Calculated properties

## amorphous As2Se3, one He atom, at one cell's bottleneck, centred 1.68 Å from the nearest atom of the undisturbed glass, closest contact He to As 2.70 Å, at the transition state
r2SCAN+rVV10 results
remark: a learned potential made the glass; a lower path may be missing
harmonic wavenumber of the guest with the glass held still (highest mode): 420 cm-1
harmonic wavenumber of the guest with the glass held still (2nd highest mode): 210 cm-1